Computed values

With HISS, we obtain for Al substituting for In near the a-Al2O3/a-In3GaZn2O8 interface (distance from interface 1 into the amorphous Al2O3: 0.1 Å) (remark: one site in one model; shallow levels aren't counted) an equilibrium trap charge state with EF at Ev of a-In3GaZn2O8 of 2 e and an equilibrium defect charge in the n-type limit, EF = EC of amorphous In3GaZn2O8 of 0.00 e.

Calculations on an O vacancy with added N near the interface of amorphous HfO2 on amorphous In3GaZn2O8 (2.9 Å into the amorphous In3GaZn2O8 from interface 1) with HISS (remark: one site in one model; shallow levels aren't counted; includes a wider rearrangement of the stack; its depth differs with its charge) yield an equilibrium trap charge state with EF at Ev of a-In3GaZn2O8 of 4 e and an equilibrium defect charge in the n-type limit, EF = EC of amorphous In3GaZn2O8 of -1 e.